Relaxed structures from a DFT study of interstitial H near the interface of Al2O3 on cation-terminated In0.5Ga0.5As(001)

They can include metastable forms and reference structures, such as a clean host or a free molecule. Learned potentials proposed many of the starting structures, and made any amorphous part.

A periodic cell (Al58As48Ga28H3In28O98, charge -1), relaxed in r2SCAN:
263
Lattice="11.849 0 0 0 11.7451 0 0.4268 0.5867 31.418" pbc="T T T"
In 0.425 0.134 0.025
In 6.531 5.553 0.043
O 7.652 10.411 0.037
Ga 9.096 3.114 0.121
Ga 2.608 3.328 0.227
In 11.562 6.46 0.277
In 6.144 0.073 0.436
Ga 8.918 9.196 0.643
Ga 2.928 9.235 0.859
As 4.369 4.711 1.529
As 7.654 1.793 1.673
As 10.264 4.681 1.686
As 7.542 7.424 1.72
As 1.668 1.661 1.807
As 1.602 7.485 1.818
As 10.458 10.741 1.767
As 4.444 10.667 2.031
In 0.054 3.195 3.137
In 5.919 3.247 3.085
Ga 9.031 0.332 3.202
Ga 3.131 6.096 3.192
Ga 8.892 6.067 3.236
In 6.022 8.95 3.242
In 11.886 9.124 3.222
Ga 2.998 0.353 3.394
As 1.702 4.636 4.628
As 7.644 10.523 4.616
As 4.455 1.791 4.732
As 10.314 1.803 4.712
As 7.53 4.616 4.688
As 4.367 7.596 4.729
As 10.311 7.573 4.655
As 1.656 10.527 4.749
In 6.042 0.227 6.123
In 0.104 6.125 6.103
Ga 8.971 9.064 6.121
In 11.899 0.289 6.163
Ga 3.044 3.223 6.162
Ga 8.93 3.208 6.173
In 5.993 6.128 6.169
Ga 3.021 9.077 6.195
As 1.678 1.746 7.625
As 7.597 1.712 7.64
As 4.396 4.671 7.646
As 10.333 4.676 7.604
As 1.661 7.594 7.634
As 7.599 7.62 7.616
As 4.416 10.544 7.624
As 10.314 10.532 7.616
Ga 8.967 0.248 9.098
Ga 3.045 0.271 9.082
In 6.003 3.197 9.104
In 11.915 3.202 9.098
Ga 3.034 6.135 9.092
Ga 8.979 6.149 9.067
In 5.993 9.069 9.106
In 11.903 9.067 9.093
As 7.618 4.691 10.547
As 1.657 10.549 10.541
As 4.401 1.732 10.567
As 10.337 1.711 10.575
As 1.654 4.699 10.56
As 4.411 7.567 10.571
As 10.333 7.578 10.577
As 7.604 10.529 10.57
In 6.045 0.299 12.033
Ga 3.025 3.227 11.992
Ga 8.985 3.225 12.012
Ga 2.999 9.039 11.97
Ga 8.951 9.034 12.027
In 11.933 0.249 12.074
In 6.041 6.136 12.075
In 11.932 6.138 12.094
As 4.392 10.499 13.358
As 1.651 1.822 13.48
As 7.625 1.811 13.495
As 4.41 4.645 13.487
As 10.307 10.479 13.493
As 10.352 4.636 13.554
As 1.662 7.644 13.554
As 7.648 7.58 13.577
Ga 3.074 0.276 14.744
Ga 8.992 0.29 14.893
Ga 3.052 6.114 14.936
In 5.988 9.136 14.901
In 5.963 3.188 15.026
In 11.935 3.222 15.117
Ga 9.012 6.06 15.08
In 11.789 8.982 15.073
As 1.6 10.703 16.185
As 4.504 1.45 16.338
As 7.472 10.756 16.308
As 4.502 7.551 16.377
As 10.373 1.583 16.498
As 7.644 4.531 16.544
As 1.789 4.696 16.499
As 10.386 7.417 16.694
Ga 2.897 9.05 17.377
Ga 8.764 9.096 17.503
Ga 3.108 2.898 17.662
In 6.411 6.429 17.817
In 0.447 0.496 18.011
Ga 8.88 2.789 18.035
O 1.518 8.017 18.134
In 6.12 0.39 18.295
In 0.553 6.175 18.339
O 7.372 8.159 18.387
O 1.646 2.12 18.599
O 7.909 1.429 18.936
O 4.375 3.336 18.942
O 2.833 10.028 19.034
H 9.625 3.692 19.053
O 8.77 10.139 19.127
O 3.401 6.014 19.515
O 4.397 0.714 19.601
Al 1.381 9.003 19.579
O 5.739 10.245 19.662
O 0.784 4.611 19.79
Al 4.612 4.826 19.806
O 6.105 5.826 19.81
Al 7.232 9.29 19.765
O 11.525 9.35 19.84
O 11.682 11.782 19.933
Al 1.217 2.939 20.106
Al 10.214 10.665 20.117
Al 4.038 10.797 20.114
O 11.801 6.955 20.455
Al 4.542 2.212 20.657
Al 7.996 1.507 20.793
O 6.383 2.374 20.779
O 11.501 2.525 20.823
O 2.298 8.303 20.919
Al 3.138 6.801 21.012
O 9.611 0.521 21.102
O 2.669 2.858 21.13
O 7.248 8.215 21.205
Al 0.475 5.518 21.26
Al 11.041 8.356 21.337
O 4.759 4.026 21.399
Al 6.237 6.72 21.377
O 9.63 9.605 21.445
Al 11.465 0.864 21.616
O 8.601 3.098 21.609
O 3.046 10.665 21.665
Al 6.752 3.703 21.932
O 7.388 11.895 21.9
Al 10.337 3.299 21.968
O 2.141 5.648 21.977
O 4.591 6.901 21.982
O 4.497 1.035 22.189
O 10.973 4.931 22.25
O 1.277 0.957 22.375
Al 3.09 4.091 22.416
O 6.938 5.472 22.418
Al 2.199 9.238 22.442
O 9.927 7.417 22.45
Al 8.535 8.584 22.519
O 0.382 9.038 22.52
Al 5.852 11.723 22.732
Al 2.907 12.13 22.749
H 5.316 10.227 22.782
Al 9.082 11.463 22.753
O 10.941 11.444 23.001
O 11.066 2.332 23.253
O 6.441 2.954 23.535
Al 10.277 6.066 23.507
O 1.641 3.765 23.603
O 2.946 8.078 23.598
O 4.211 4.718 23.696
O 8.601 10.008 23.696
Al 1.075 2.078 23.784
Al 11.882 10.232 23.805
O 8.902 1.17 23.853
Al 3.921 6.533 23.899
O 7.713 7.745 23.88
O 1.862 10.328 24.041
Al 7.182 6.099 24.136
O 2.848 1.301 24.313
O 8.939 5.241 24.275
Al 7.381 1.755 24.423
O 11.788 6.402 24.414
O 6.264 12.156 24.431
O 5.446 6.966 24.645
Al 5.42 3.919 24.681
Al 1.221 5.149 24.703
Al 10.342 1.685 24.879
Al 2.486 8.968 25.055
Al 8.266 8.98 25.141
O 12.127 1.455 25.227
O 2.675 5.986 25.214
O 11.082 9.581 25.225
O 6.793 4.821 25.322
O 6.461 9.588 25.509
O 9.558 7.593 25.591
O 10.261 3.357 25.748
Al 8.546 4.137 25.678
Al 11.483 7.803 25.708
Al 3.675 1.427 25.877
O 7.853 2.472 25.949
O 4.67 2.949 25.93
Al 5.491 8.181 25.909
Al 6.112 11.244 25.938
O 9.768 0.49 26.236
O 1.325 8.362 26.202
O 3.814 8.778 26.178
O 1.054 4.37 26.286
O 4.586 11.818 26.574
Al 10.366 10.51 26.709
Al 0.736 1.083 26.85
O 8.7 9.698 26.76
Al 2.719 5.211 26.957
Al 9.489 6.606 27.045
O 11.248 6.564 27.031
O 2.396 1.501 27.115
Al 11.445 3.696 27.054
O 4.52 5.526 27.066
O 12.113 11.207 27.067
O 8.805 5.01 27.237
O 6.655 7.545 27.162
Al 8.473 1.26 27.321
O 6.932 12.092 27.266
Al 4.879 3.82 27.641
Al 2.697 8.192 27.606
O 11.534 2.095 27.862
O 2.032 6.535 27.975
O 3.079 3.849 28.109
Al 7.853 8.749 28.113
Al 5.637 6.393 28.164
O 10.978 9.379 28.186
Al 5.417 0.587 28.378
O 4.913 2.262 28.445
Al 0.386 6.201 28.41
O 4.277 7.809 28.441
O 8.851 2.645 28.493
O 6.349 4.655 28.453
O 9.018 7.376 28.503
Al 0.424 10.447 28.62
Al 3.079 2.085 28.72
Al 8.061 4.213 28.702
O 11.774 4.514 28.66
O 2.048 9.626 28.677
O 6.467 9.768 28.784
O 9.156 11.999 28.797
Al 10.459 1.418 29.184
O 3.748 12.028 29.158
Al 10.199 8.401 29.477
Al 5.341 8.647 29.539
O 8.737 9.451 29.576
Al 7.873 10.993 29.64
O 11.6 7.147 29.684
O 11.724 11.798 29.692
O 6.197 7.104 29.817
Al 3.099 10.572 29.761
O 6.496 12.186 29.819
O 1.721 2.191 29.905
Al 0.594 3.552 30.003
O 8.345 4.706 30.44
O 10.862 2.676 30.553
H 4.077 3.354 30.633
O 4.276 9.517 30.614
O 1.425 4.691 31.071
O 10.592 8.697 31.235
O 2.164 10.835 31.232

A periodic cell (Al58As48Ga28H3In28O98, charge -1), relaxed in r2SCAN:
263
Lattice="11.849 0 0 0 11.7451 0 0.4268 0.5867 31.418" pbc="T T T"
In 0.47 0.127 0.081
Ga 9.172 3.123 0.081
O 7.946 10.634 0.111
In 11.398 6.562 0.331
In 6.158 0.029 0.438
Ga 2.657 3.518 0.399
Ga 2.904 9.121 0.853
Ga 8.94 9.26 0.949
As 7.584 1.887 1.617
As 4.178 5.072 1.628
As 10.185 4.721 1.724
As 7.381 7.552 1.736
As 1.645 1.728 1.829
As 1.446 7.534 1.895
As 10.505 10.845 1.897
As 4.403 10.632 1.986
In 5.807 3.46 2.925
Ga 8.924 0.416 3.21
In 11.847 3.248 3.162
Ga 8.757 6.19 3.217
In 5.989 9.015 3.347
In 11.863 9.207 3.349
Ga 2.979 0.392 3.371
Ga 2.872 6.097 3.35
As 4.43 1.898 4.664
As 10.232 1.866 4.728
As 7.444 4.678 4.669
As 10.225 7.637 4.692
As 7.571 10.628 4.7
As 1.523 4.654 4.799
As 4.244 7.66 4.766
As 1.662 10.607 4.815
In 5.961 0.356 6.133
In 11.837 0.356 6.162
Ga 2.991 3.237 6.175
Ga 8.846 3.281 6.169
In 5.903 6.184 6.151
In 11.81 6.198 6.194
Ga 8.897 9.13 6.151
Ga 2.99 9.136 6.265
As 7.526 7.655 7.634
As 10.268 10.585 7.64
As 1.626 1.779 7.661
As 7.54 1.784 7.675
As 4.34 4.707 7.663
As 10.225 4.721 7.667
As 1.597 7.643 7.679
As 4.379 10.63 7.665
Ga 2.989 0.314 9.113
Ga 8.917 0.301 9.102
In 5.948 3.258 9.126
In 11.859 3.251 9.099
Ga 2.978 6.17 9.1
Ga 8.887 6.194 9.103
In 5.948 9.126 9.11
In 11.844 9.114 9.118
As 4.358 1.775 10.597
As 10.294 1.751 10.595
As 1.606 4.729 10.584
As 7.563 4.726 10.602
As 4.366 7.611 10.58
As 10.272 7.62 10.608
As 1.614 10.576 10.573
As 7.566 10.568 10.594
In 6.004 0.334 12.041
Ga 2.979 3.256 12.005
Ga 8.944 3.253 12.025
Ga 2.963 9.07 11.979
In 11.882 0.272 12.071
In 5.995 6.191 12.078
In 11.884 6.174 12.094
Ga 8.902 9.074 12.05
As 4.365 10.52 13.382
As 1.625 1.811 13.488
As 7.602 1.827 13.521
As 4.384 4.68 13.49
As 10.265 10.513 13.523
As 10.32 4.657 13.572
As 7.599 7.615 13.613
As 1.625 7.672 13.568
Ga 3.033 12.013 14.766
Ga 8.968 0.32 14.927
Ga 3.054 6.167 14.912
In 5.941 9.161 14.94
In 5.937 3.217 15.007
In 11.883 3.176 15.083
Ga 8.961 6.074 15.066
In 11.766 9.021 15.071
As 1.576 10.704 16.245
As 4.498 1.461 16.337
As 7.453 10.77 16.348
As 1.824 4.63 16.388
As 4.435 7.599 16.431
As 7.6 4.558 16.548
As 10.37 1.573 16.553
As 10.341 7.438 16.681
Ga 2.808 9.053 17.5
Ga 8.749 9.125 17.55
Ga 3.105 2.896 17.642
In 6.375 6.473 17.799
Ga 8.865 2.848 18.001
In 0.467 0.479 18.087
In 0.499 6.078 18.07
O 1.474 7.911 18.192
In 6.068 0.402 18.295
O 7.354 8.18 18.421
O 1.642 2.166 18.611
O 7.857 1.509 18.932
O 4.355 3.359 18.979
H 9.616 3.748 19.023
O 2.704 9.976 19.15
O 8.722 10.176 19.192
O 4.298 0.708 19.613
O 3.461 6.094 19.609
O 0.784 4.732 19.73
Al 1.206 8.72 19.717
O 5.67 10.244 19.683
Al 4.625 4.863 19.822
O 6.119 5.848 19.819
Al 7.179 9.329 19.772
O 11.396 9.354 19.852
O 11.693 11.779 20.011
Al 1.194 3.046 20.07
Al 3.971 10.776 20.129
Al 10.184 10.704 20.155
Al 4.378 2.261 20.583
O 11.984 7.166 20.594
Al 8.059 1.485 20.741
O 11.506 2.563 20.781
O 6.304 2.21 20.897
O 2.37 8.351 21.024
O 9.615 0.542 21.121
O 2.64 3.031 21.104
Al 3.242 6.879 21.105
Al 0.601 5.632 21.215
O 7.232 8.252 21.218
O 4.82 4.066 21.427
Al 6.267 6.734 21.38
Al 10.986 8.445 21.414
O 8.614 3.122 21.49
Al 11.465 0.915 21.647
O 9.587 9.69 21.551
O 3.225 10.661 21.823
Al 10.357 3.353 21.909
Al 6.774 3.692 21.874
O 7.373 11.92 21.894
O 2.227 5.713 22.044
O 11.074 4.982 22.144
O 4.677 7.003 22.121
O 4.331 1.254 22.178
O 7.073 5.434 22.29
O 1.302 0.99 22.374
Al 3.172 4.156 22.475
O 9.878 7.429 22.477
Al 8.469 8.6 22.543
O 0.356 9.146 22.539
Al 2.18 9.312 22.496
Al 6.018 1.105 22.578
Al 9.01 11.44 22.789
Al 2.907 12.137 22.821
O 10.885 11.519 23.088
O 11.083 2.369 23.211
O 6.552 2.735 23.354
Al 10.431 6.06 23.43
O 1.724 3.788 23.651
O 2.857 8.187 23.704
O 8.496 9.946 23.75
Al 1.126 2.103 23.794
O 4.275 4.889 23.78
O 7.513 7.633 23.837
O 8.88 1.169 23.895
Al 7.592 5.887 23.92
Al 11.832 10.298 23.854
Al 3.802 6.677 23.995
O 9.162 5.076 24.132
O 1.802 10.456 24.062
O 6.215 0.478 24.334
O 2.865 1.32 24.354
O 11.853 6.387 24.413
H 5.834 7.689 24.446
Al 7.393 1.781 24.561
Al 10.398 1.608 24.827
Al 1.266 5.137 24.77
O 5.11 7.331 24.995
O 6.924 4.856 25.145
Al 2.409 9.156 25.132
O 12.173 1.389 25.19
Al 5.214 4.45 25.204
Al 8.106 8.891 25.177
O 11.051 9.544 25.233
O 2.676 6.017 25.327
O 9.5 7.499 25.489
O 6.357 9.571 25.499
O 10.373 3.293 25.733
Al 8.721 4.084 25.652
Al 11.452 7.774 25.685
Al 6.138 11.271 25.82
Al 3.743 1.43 25.882
O 4.794 2.901 25.947
O 7.914 2.526 26.014
O 1.269 8.33 26.174
O 9.811 12.176 26.193
O 1.127 4.316 26.324
O 3.614 9.186 26.351
O 4.649 11.821 26.546
Al 5.306 8.52 26.56
O 8.66 9.634 26.722
Al 10.328 10.463 26.724
Al 0.806 1.004 26.821
O 4.71 5.266 26.801
Al 9.451 6.642 27.042
O 11.221 6.603 27.049
O 6.814 7.41 27.009
O 2.454 1.494 27.111
Al 11.517 3.63 27.09
Al 2.729 5.151 27.053
O 12.149 11.133 27.068
O 8.895 4.994 27.157
O 7.008 12.06 27.172
Al 8.563 1.189 27.301
Al 2.551 8.174 27.548
Al 4.981 3.613 27.723
O 11.635 2.029 27.833
Al 5.874 6.2 27.972
O 1.988 6.494 28.018
O 4.312 7.581 27.997
Al 7.724 8.727 28.042
O 3.232 3.825 28.166
O 5.994 9.474 28.198
O 6.496 4.481 28.322
O 10.832 9.448 28.259
Al 5.45 12.118 28.339
O 9.03 2.55 28.405
O 4.973 2.083 28.524
Al 12.161 6.207 28.481
O 8.964 7.407 28.487
Al 8.253 4.109 28.612
O 11.827 4.479 28.669
O 1.945 9.503 28.72
Al 12.22 10.416 28.664
Al 3.13 1.96 28.767
O 9.307 11.955 28.758
O 3.753 11.869 29.104
Al 10.581 1.421 29.187
Al 5.178 8.392 29.372
Al 10.024 8.439 29.521
O 8.383 9.438 29.53
O 6.123 6.941 29.625
O 11.491 7.196 29.709
Al 3.056 10.453 29.75
O 11.783 11.784 29.721
Al 8.154 11.121 29.792
O 6.54 11.875 29.778
O 1.781 2.153 29.896
Al 0.683 3.536 30.051
O 8.777 4.653 30.165
O 4.163 9.256 30.491
O 10.975 2.623 30.567
H 4.088 3.435 30.803
O 1.454 4.715 31.079
O 10.415 8.79 31.236
O 2.188 10.793 31.23
In 7.031 5.875 31.383

A periodic cell (Al58As48Ga28H3In28O98, charge +1), relaxed in r2SCAN:
263
Lattice="11.849 0 0 0 11.7451 0 0.4268 0.5867 31.418" pbc="T T T"
In 6.505 5.609 0.002
In 0.478 0.12 0.078
Ga 9.099 3.145 0.13
O 7.935 10.622 0.119
Ga 2.666 3.337 0.256
In 11.454 6.577 0.28
In 6.145 0.025 0.443
Ga 2.919 9.13 0.822
Ga 8.994 9.281 0.879
As 4.394 4.736 1.531
As 7.646 1.794 1.648
As 10.264 4.708 1.678
As 7.532 7.463 1.725
As 1.699 1.673 1.826
As 1.562 7.453 1.829
As 10.574 10.778 1.903
As 4.433 10.587 1.977
In 0.057 3.206 3.138
In 5.936 3.252 3.087
Ga 9.029 0.356 3.231
Ga 3.119 6.077 3.206
Ga 8.881 6.073 3.244
In 6.009 8.943 3.291
In 0.1 9.102 3.329
Ga 3.022 0.323 3.38
As 1.705 4.621 4.638
As 7.649 10.524 4.623
As 4.474 1.772 4.711
As 10.318 1.824 4.722
As 7.533 4.619 4.695
As 4.35 7.579 4.745
As 10.308 7.556 4.674
As 1.707 10.535 4.795
In 6.051 0.227 6.138
In 0.107 6.108 6.122
Ga 8.973 9.058 6.136
In 11.903 0.292 6.171
Ga 3.053 3.195 6.159
Ga 8.934 3.217 6.192
In 5.99 6.117 6.185
Ga 3.042 9.068 6.241
As 1.686 1.738 7.633
As 7.606 1.71 7.646
As 4.396 4.648 7.648
As 10.341 4.668 7.622
As 1.663 7.578 7.647
As 7.6 7.612 7.623
As 4.439 10.54 7.645
As 10.321 10.525 7.617
Ga 8.972 0.238 9.103
Ga 3.051 0.26 9.091
In 6.004 3.182 9.112
In 11.921 3.188 9.111
Ga 3.037 6.114 9.1
Ga 8.984 6.143 9.075
In 11.9 9.05 9.101
In 6.006 9.059 9.126
As 7.627 4.676 10.546
As 1.664 10.529 10.537
As 4.407 1.717 10.578
As 10.341 1.695 10.581
As 1.658 4.682 10.573
As 4.414 7.552 10.574
As 10.33 7.569 10.593
As 7.612 10.522 10.584
In 6.047 0.283 12.047
Ga 3.027 3.207 11.999
Ga 8.985 3.208 12.011
Ga 3.005 9.027 11.969
Ga 8.947 9.023 12.043
In 6.055 6.125 12.062
In 11.934 6.122 12.099
In 11.933 11.961 12.063
As 4.397 10.478 13.374
As 1.66 1.77 13.473
As 7.633 1.794 13.507
As 4.429 4.635 13.473
As 10.302 10.47 13.505
As 10.351 4.614 13.557
As 1.661 7.64 13.554
As 7.631 7.573 13.594
Ga 3.062 11.974 14.764
Ga 3.095 6.134 14.897
In 5.968 9.115 14.94
Ga 8.995 12.022 14.913
In 5.968 3.177 15.015
In 11.902 3.127 15.076
Ga 8.991 6.038 15.058
In 11.794 8.987 15.07
As 1.597 10.675 16.237
As 4.505 1.438 16.341
As 7.463 10.749 16.331
As 1.845 4.598 16.358
As 4.448 7.567 16.434
As 10.38 1.533 16.546
As 7.626 4.534 16.543
As 10.354 7.414 16.672
Ga 2.819 9.029 17.513
Ga 8.754 9.108 17.546
Ga 3.106 2.877 17.647
In 6.396 6.446 17.801
Ga 8.872 2.812 17.997
In 0.527 6.055 18.034
In 0.486 0.452 18.084
O 1.468 7.901 18.193
In 6.062 0.384 18.3
O 7.358 8.166 18.416
O 1.629 2.163 18.61
O 7.831 1.505 18.938
O 4.341 3.365 18.981
H 9.632 3.7 19.022
O 2.703 9.976 19.142
O 8.706 10.176 19.179
O 4.289 0.718 19.625
O 3.437 6.104 19.608
O 0.755 4.738 19.718
Al 1.17 8.7 19.718
O 5.664 10.257 19.666
Al 4.601 4.873 19.82
O 6.101 5.853 19.824
Al 7.167 9.325 19.757
O 11.371 9.362 19.844
O 11.668 11.787 20.003
Al 1.173 3.051 20.064
Al 10.158 10.713 20.146
Al 3.956 10.785 20.128
Al 4.36 2.273 20.589
O 11.965 7.185 20.602
Al 8.032 1.506 20.748
O 11.49 2.572 20.799
O 6.282 2.232 20.916
O 2.348 8.367 21.024
O 9.59 0.559 21.12
O 2.616 3.044 21.103
Al 3.215 6.892 21.102
Al 0.574 5.643 21.203
O 7.205 8.267 21.217
O 4.794 4.086 21.431
Al 6.241 6.749 21.38
Al 10.959 8.461 21.414
O 8.589 3.143 21.5
O 9.565 9.704 21.545
Al 11.445 0.915 21.628
O 3.197 10.687 21.823
Al 10.334 3.366 21.913
Al 6.751 3.719 21.881
O 7.353 11.957 21.924
O 2.197 5.728 22.04
O 11.043 5 22.137
O 4.648 7.019 22.126
O 4.305 1.283 22.197
O 7.049 5.46 22.308
O 1.266 1.012 22.385
Al 3.145 4.173 22.469
O 9.846 7.45 22.486
Al 8.442 8.628 22.538
O 0.329 9.171 22.538
Al 2.155 9.334 22.489
Al 5.993 1.141 22.597
Al 8.986 11.483 22.798
Al 2.877 12.163 22.823
O 10.858 11.554 23.089
O 11.05 2.427 23.25
O 6.522 2.78 23.378
Al 10.401 6.071 23.418
O 1.7 3.812 23.658
O 2.833 8.214 23.704
O 8.477 9.981 23.747
Al 1.079 2.134 23.795
O 4.245 4.912 23.78
O 7.484 7.671 23.849
Al 11.804 10.326 23.844
O 8.855 1.208 23.924
Al 7.564 5.924 23.933
Al 3.782 6.704 23.981
O 1.769 10.478 24.069
O 9.133 5.126 24.183
O 6.19 0.523 24.365
O 2.824 1.332 24.368
O 11.81 6.42 24.414
H 5.821 7.709 24.436
Al 7.368 1.825 24.581
Al 1.233 5.173 24.753
Al 10.359 1.673 24.852
O 5.09 7.367 24.991
Al 2.374 9.174 25.127
O 12.132 1.464 25.221
Al 5.185 4.455 25.187
O 6.891 4.899 25.174
Al 8.091 8.938 25.169
O 11.014 9.588 25.233
O 2.64 6.053 25.316
O 9.45 7.555 25.524
O 6.34 9.613 25.512
Al 8.657 4.141 25.71
Al 11.402 7.808 25.676
O 10.306 3.349 25.79
Al 6.121 11.313 25.844
Al 3.705 1.442 25.886
O 4.751 2.921 25.957
O 7.862 2.57 26.054
O 9.772 0.505 26.241
O 1.225 8.362 26.181
O 1.087 4.363 26.326
O 3.581 9.187 26.36
Al 5.285 8.547 26.53
O 4.621 11.844 26.572
O 8.63 9.69 26.728
Al 10.298 10.521 26.709
Al 0.765 1.058 26.838
O 4.655 5.289 26.781
Al 2.694 5.178 27.023
O 11.171 6.618 27.036
O 6.773 7.442 27.048
O 2.42 1.52 27.13
Al 11.485 3.676 27.095
Al 9.4 6.673 27.055
O 12.112 11.186 27.076
O 8.803 5.04 27.245
O 6.979 12.102 27.214
Al 8.513 1.279 27.344
Al 2.512 8.2 27.537
Al 4.917 3.645 27.714
O 11.589 2.082 27.87
Al 5.776 6.247 27.96
O 1.971 6.522 28.009
O 4.309 7.589 28.018
Al 7.707 8.78 28.032
O 3.176 3.859 28.173
O 5.979 9.524 28.203
O 10.806 9.488 28.249
Al 5.421 12.16 28.347
O 6.376 4.554 28.382
Al 12.142 6.237 28.438
O 4.94 2.123 28.532
O 8.905 2.648 28.525
O 8.932 7.436 28.513
Al 8.107 4.198 28.713
O 11.784 4.524 28.682
O 1.915 9.533 28.719
Al 12.19 10.455 28.657
Al 3.097 1.99 28.772
O 9.268 12.035 28.795
O 3.722 11.912 29.131
Al 10.552 1.462 29.223
Al 5.161 8.456 29.351
Al 10.023 8.47 29.495
O 8.371 9.472 29.536
O 6.088 6.992 29.679
O 11.477 7.206 29.683
Al 3.027 10.482 29.737
O 11.749 11.817 29.74
Al 8.126 11.155 29.789
O 6.507 11.9 29.804
O 1.736 2.176 29.913
Al 0.641 3.569 30.041
O 8.342 4.735 30.424
O 4.151 9.294 30.478
O 10.899 2.712 30.572
H 4.117 3.293 30.677
O 1.495 4.691 31.078
O 10.466 8.812 31.199
O 2.172 10.786 31.237
